SCAN gives Sb_Pt in fluorite-type PtSn₂ (site fraction 1/8) (remark: doubtful) a density of states within about 0.4 eV of the Fermi level of 0.437 states/eV per atom.